Sc-site Ti at the [001] symmetric tilt Σ5 (310) boundary in the L1₂ intermetallic Al3Sc, A = 1.06 nm² per solute by DFT (PBEsol) (remark: not checked against measurements) => segregation energy from a substitutional site in bulk Al3Sc (negative if bound) (most stable site) -0.24 eV